DFT results

At the DSH level, H8N2S2Sn4 (space group C2/c, #15) shows a theoretical bandgap energy of 3.44 eV. At the r²SCAN level, N2WZr (space group P-6, #174) shows a heat of formation of -1.17 eV atom⁻¹. At the HSE level, Al8C2OS7 (space group Cm, #8) (-0.75% biaxial strain in the (010) plane) shows a theoretical lowest direct bandgap of 3.179 eV, an energy relative to the unstrained structure of 0.818 meV/atom and a half-trace of the in-plane stress tensor (compression negative) of -0.862 GPa. According to DFT-LDA, a sheet of TaSSe (on the lattice of MoSSe) has a density of states N(E) averaged over approximately EF ± 0.2 eV of 0.912 states/eV per atom.